compound, symmetry, functional, ΔHf [eV atom⁻¹], measured
r-BS, #166, r2SCAN+rVV10, -0.49, -
DyNiIn, P-62m, r²SCAN, -0.56, -
K2TiTeO6, R3, r²SCAN, -2.12, -
T′-La2PdO4, -, r²SCAN, -2.82, -
B11 ZrAg, -, GGA-PBE, -0.14, -
NiTa3S6, #182, r²SCAN, -1.15, -
Y2Rh5B2Sb, #127, GGA-PBEsol, -0.82, -
Ca2SiO4, Fddd, r²SCAN, -3.31, "Ca2SiO4 (phase not stated): formation enthalpy -2307.5 kJ/mol (single crystal, 298 K)"
DyCoSi3, #107, r²SCAN, -0.63, -
MnHfN2, P2/c, r²SCAN, -1.29, -
ZrSeS, #10, r2SCAN+rVV10, -1.61, -
Bi2Hg5Si4F36, #147, r²SCAN, -2.47, -